First-principles data

Zn5In2S8 (I-4m2, #119), hole carriers
functional: HSE06 + spin-orbit coupling
900 K Seebeck coefficient when doped to 1e+18 carriers per cubic centimeter: 758 uV/K
900 K Seebeck coefficient when doped to 1e+19 carriers per cubic centimeter: 560 uV/K
900 K Seebeck coefficient when doped to 1e+20 carriers per cubic centimeter: 362 uV/K
900 K Seebeck coefficient when doped to 1e+21 carriers per cubic centimeter: 170 uV/K